Simulation summary

Within r2SCAN meta-GGA, B1 YN (carriers: holes, per-atom: 0.1) is found to have a r2SCAN Tc for p-type doping of 0.1 holes per atom of 0.0 K, an anisotropic Tc at a doping of 0.1 holes per atom (r2SCAN) of 0.0 K, an EPC constant λ at a p-type doping level of 0.1 holes/atom (r2SCAN) of 0.25 and a logarithmic average frequency of the Eliashberg function α²F(ω) from r2SCAN with 0.1 doped holes per atom of 34.4 meV. Within r2SCAN meta-GGA, SnSe (Cmc21, no. 36) (carriers: holes, per-atom: 0.1) (remark: the doped crystal may be unstable) is found to have a r2SCAN Tc for p-type doping of 0.1 holes per atom of 5.1 K, an anisotropic Tc at a doping of 0.1 holes per atom (r2SCAN) of 5.1 K, an EPC constant λ at a p-type doping level of 0.1 holes/atom (r2SCAN) of 1.06 and a logarithmic average frequency of the Eliashberg function α²F(ω) from r2SCAN with 0.1 doped holes per atom of 5.6 meV. CdZnS4 (P21/c, no. 14) (carriers: holes, per-atom: 0.1) was studied in r2SCAN meta-GGA, where its r2SCAN Tc for p-type doping of 0.1 holes per atom equals 0.0 K, its anisotropic Tc at a doping of 0.1 holes per atom (r2SCAN) equals 0.0 K, its EPC constant λ at a p-type doping level of 0.1 holes/atom (r2SCAN) equals 0.24 and its logarithmic average frequency of the Eliashberg function α²F(ω) from r2SCAN with 0.1 doped holes per atom equals 19.0 meV. Within r2SCAN meta-GGA, MgCdAs4 (F222, no. 22) (carriers: holes, per-atom: 0.1) is found to have a r2SCAN Tc for p-type doping of 0.1 holes per atom of 8.9 K, an anisotropic Tc at a doping of 0.1 holes per atom (r2SCAN) of 9.9 K, an EPC constant λ at a p-type doping level of 0.1 holes/atom (r2SCAN) of 1.21 and a logarithmic average frequency of the Eliashberg function α²F(ω) from r2SCAN with 0.1 doped holes per atom of 8.2 meV.